MoAl<sub>4</sub> (I4/m)
functional: DFT-LDA
near-Fermi-level density of states (DOS, window half-width ≈ 0.2 eV): 0.522 states/eV per atom

CrIr<sub>5</sub>(110) (P4/mmm), 3.8 Å film
functional: optB88-vdW
near-Fermi-level density of states (DOS, window half-width ≈ 0.2 eV): 1.881 states/eV per atom